When β-Al2TiO5 in Cmcm (-1.2% uniaxial strain along [010]) is calculated with B1WC, the theoretical smallest direct gap is 4.824 eV.
We ran PBEsol+SOC on aluminum diboride in P6/mmm and found that its average DOS within approximately ±0.2 eV of the Fermi level is 0.124 states/eV per atom.
When Ti$_2$NAs in P6$_3$/mmc (on the lattice of Ti2NP) is calculated with hybrid DFT (HSE06), the theoretical band-gap energy is 0.00 eV.
We ran MACE-MPA-0 (machine-learned potential) on Al$_2$MnNb in Imm2 and found that its V/N is 14.3 Å³ per atom.
We ran DFT (PBEsol) on LiRh$_2$Ti in P4/mmm (remark: doubtful) and found that its c-axis resistivity–mean free path product is 9.172 10⁻¹⁶ Ω m².
When MoW$_3$ in P4/nmm (on the lattice of Ta3Mo) is calculated with DFT (PBEsol), the phonon-limited in-plane resistivity ρ$_{ab}$ at 300 K is 8.010 micro-ohm cm, the c-axis resistivity due to electron-phonon scattering at 300 K is 9.029 micro-ohm cm, the λ is 0.337 and the electronic MFP λ$_e$ (T = 300 K) is 12.52 nm.
We ran DFT (PBEsol) on K$_2$Sr$_2$AsPO$_8$ in Amm2 and found that its Debye temperature (elastic) is 406.1 K.
When Al$_5$PAs$_4$ in I$\bar{4}$ is calculated with PBE0, the theoretical smallest direct gap is 3.250 eV.
When CuLiSc$_4$ in Cmmm is calculated with DFT (r2SCAN), the lowest optical phonon frequency at Γ (imaginary shown as negative) is 105.3 cm⁻¹.
We ran DFT (PBEsol) on Pb$_2$Ba in P$\bar{3}$m1 and found that its lowest optical phonon frequency at Γ (imaginary shown as negative) is 76.44 cm⁻¹.
When Pb$_4$SSe$_2$Te in P4/mmm (-0.5% biaxial strain in the (001) plane) is calculated with DFT (LDA), the V/N is 27.5 Å³ per atom.
We ran DFT (r2SCAN) on B$_4$N$_2$PAs in R3m (+2.4% uniaxial strain along [11-20]) and found that its unit-cell parameter c is 28.96 Å, its mass density is 3.923 g/cc, its avg. NN distance r$_{NN}$ is 1.700 Å, its shortest center-to-vertex distance in the As coordination polyhedron is 1.906 Å, its maximum first-shell As–neighbour separation r$_{max}$ is 2.052 Å and its mean transverse normal strain is -0.458 %.
We ran DFT (r2SCAN) on TlPdPt in C2/m and found that its average DOS within approximately ±0.2 eV of the Fermi level is 0.309 states/eV per atom.
We ran r²SCAN+D3(BJ)-ATM on Ca$_3$PBr$_3$ in Pm$\bar{3}$m and found that its formation energy is -2.17 eV atom⁻¹.
When HgCd$_5$Se$_4$Te$_2$ in P3m1 (+3% uniaxial strain along [11-20]) is calculated with M06-2X, the theoretical smallest direct gap is 2.890 eV.
We ran rev-vdW-DF2 on Li$_3$Cl$_2$At in Imm2 (+2.4% biaxial strain in the (001) plane) and found that its strain energy per atom is 0.590 meV/atom and its mean in-plane stress σ$_∥$ (positive = tensile) is 0.144 GPa.
We ran hybrid DFT (HSE06) on CuCrSe2 in R3m and found that its highest spin magnetic moment among all atomic sites is 3.146 μ_B.
We ran PET-OMAD-S (machine-learned potential) on SnIr$_3$Ti$_3$Li$_3$Si$_2$ in Imm2 (+0.75% biaxial strain in the (100) plane) and found that its V/N is 13.9 Å³ per atom.
We ran DFT (r2SCAN) on MgCd2HgTe4 in Amm2 and found that its V/N is 34.9 Å³ per atom.
We ran DFT (PBEsol) on In$_7$NP$_6$ in R3m and found that its G$_{Hill}$ is 31.02 GPa, its VRH Young's modulus is 81.13 GPa, its stiffness matrix element C11 is 115.7 GPa, its stiffness matrix element C12 is 49.56 GPa, its stiffness matrix element C13 is 42.41 GPa and its stiffness matrix element C33 is 133.6 GPa.
We ran hybrid DFT (HSE06) on AlSiTe3 in P-31m and found that its theoretical band-gap energy is 1.69 eV.
When CuBrCl in P2/m is calculated with HSE06+D3(BJ) (remark: doubtful), the theoretical band-gap energy is 1.38 eV.
We ran DFT (r2SCAN) on Zn$_2$LaSrSi$_2$ in P$\bar{3}$m1 and found that its Drude ħω_p (rms average over x, y and z) is 2.377 eV, its unscreened plasma energy in the basal plane is 2.857 eV, its c-axis Drude plasma frequency is 0.793 eV, its orientation-averaged ρλ product is 31.30 10⁻¹⁶ Ω m², its basal-plane ρλ is 21.89 10⁻¹⁶ Ω m² and its c-axis resistivity–mean free path product is 223.7 10⁻¹⁶ Ω m².
When Ti2CoSi in F-43m is calculated with DFT (LDA), the theoretical band-gap energy is 0.00 eV.